Q: What does PBE0-D3(BJ)//ωB97X-D3(BJ) give for gaseous Mn(OH)(hfac)⁻ (quintet, anion of: (hexafluoroacetylacetonato)(hydroxo)manganese)?
A: The E_el(septet) − E_el(quintet) is 0.19 eV.